When trigonal Hg2PCl (P3m1, trigonal) is calculated with PBE+D3(BJ), the atomic volume is 28.4 Å3/atom. When monoclinic CaZrPd4P4 (C2/m, monoclinic) (-0.5% biaxial strain in the (100) plane) is calculated with PBE, the atomic volume is 16.2 Å3/atom. When ferroelectric LiNbO3 is calculated with LDA+U, the direction-averaged hole mass m_h (harmonic mean) is 1.833 mₑ. We ran PBE on monoclinic SnGeSi4O12 (C2, monoclinic) (+2% biaxial strain in the (001) plane) and found that its longest Si bond length in the first coordination shell is 1.649 Å and its lattice strain Δd/d_0 of the (001) planes is -0.067 %. We ran SevenNet-l3i5 (machine-learned potential) on cubic Sn3SiC4 (P-43m, cubic) (+1.6% biaxial strain in the (001) plane) and found that its E_strain is 4.303 meV atom⁻¹ and its half-trace of the in-plane stress tensor (compression negative) is 2.905 GPa. We ran GFN1-xTB (tight binding) on Ti4CN3 (Cmmm) (+1% biaxial strain in the (001) plane) and found that its atomic volume is 9.5 Å3/atom. When trigonal TaMo2CrN4 (P3m1, trigonal) is calculated with LDA (remark: doubtful), the ΔH_f is -1.22 eV/atom. When NiIrCl6 (C2) (-4.5% uniaxial strain along [100]) is calculated with PBE+D3(BJ), the density of states within about 0.2 eV of the Fermi energy is 0.641 states/eV per atom, the spin polarization ratio near the Fermi energy is 82.50 %, the largest atomic spin magnetic moment is 1.120 μ_B, the E_strain is 9.580 meV atom⁻¹ and the σ_uniaxial (tensile > 0) is -3.018 GPa.